Simulation summary

monoclinic PbZrTi$_{2}$O$_{7}$ (space group P2$_{1}$/m)
functional: GGA-PBEsol
conduction-band effective mass: 3.59 mₑ

Bi4S3Te3 (space group Cm), +3% biaxial strain in the (0001) plane, other dimensions held
functional: LDA
remark: doubtful: the gap is so narrow that the bands may be inverted
conduction-band effective mass: 0.30 mₑ

orthorhombic ordered Hf$_{0.25}$Ti$_{0.75}$O$_{2}$ (space group Immm), under uniaxial strain of +1.6% in the [100] direction
functional: r2SCAN+D3(BJ)-ATM
remark: doubtful
conduction-band effective mass: 1.10 mₑ

weberite Na$_{2}$NiCrF$_{7}$, -1.5% (001) biaxial strain, out-of-plane dimension fixed
functional: GGA-PBEsol
conduction-band effective mass: 2.44 mₑ

rhombohedral NaFeO$_{3}$ (space group R$\bar{3}$)
functional: r²SCAN
remark: doubtful
conduction-band effective mass: 6.26 mₑ

Be4CdSe5 (space group P3m1)
functional: HSE06
conduction-band effective mass: 0.49 mₑ

triclinic Ag$_{2}$ZnBr$_{2}$I$_{2}$ (space group P1)
functional: r²SCAN
conduction-band effective mass: 0.27 mₑ

Pb3SnHgS5 (space group R3m)
functional: OFR2
remark: doubtful
conduction-band effective mass: 0.20 mₑ